Simulation summary

Y4AlIn3O12 [P-1, No. 2]
functional: r2SCAN
effective mass of electrons: 0.42 m0